DFT results

When BeHgZn3Se5 (space group Imm2) is calculated with PET-OMAD-S (machine-learned potential), the volume per atom is 22.3 Å^3/atom.

When LaZnSrBaTe4 (space group P2/m) is calculated with r2SCAN, the computed energy band gap is 0.00 eV.

When C10H8N2 (space group P21/c) (at 4.5 GPa) is calculated with r2SCANh, the computed lowest direct bandgap is 3.717 eV.

When ordered In0.6Al0.4As0.4Sb0.6 (space group R3m) (with the lattice vectors of In3Al2P2Sb3) is calculated with HSE06, the computed energy band gap is 0.49 eV.

We ran PBEsol on Pd7Fe (space group I4/mmm) and found that its computed energy band gap is 0.00 eV.

When Ag3CoC6N6 (space group P-31m) is calculated with revTPSS, the directionally averaged hole effective mass (harmonic mean) is 1.110 m_0.

We ran mTASK on Na2TlNbO4 (space group I-42m) (+2% biaxial strain in the (110) plane) and found that its effective mass of electrons is 0.77 m_0.

We ran PET-OMat-S (machine-learned potential) on Al4CuCo2 (space group C2/m) and found that its heat of formation is -0.17 eV/atom.